r²SCAN gives In3Au2La (space group C2/m, No. 12) a main component Vzz of the EFG tensor at La of 10.4 ×10²¹ V/m², a quadrupole asymmetry parameter for lanthanum of 0.48, an absolute value of the nuclear quadrupole coupling constant of lanthanum of 51.6 MHz and a highest pure quadrupole resonance frequency of lanthanum of 10.8 MHz.
r²SCAN predicts that Mn2Pt5Ga (space group Pbam) has a magnetic moment of 0.0 μB/atom.